{"formula": "FeAl2N3", "sg": "I-4m2, No. 119", "xc": "r²SCAN", "αV/3 at 300 K (r2SCAN, full QHA) [ppm/K]": 3.1, "degree of cancellation of the positive thermal expansivity contribution by negative-γ phonon modes at T = 300 K (r2SCAN meta-GGA) [%]": 5, "lattice heat conductivity over linear thermal expansivity (λ_lat/α) at 300 K with the r2SCAN functional [MW/m]": 40.41}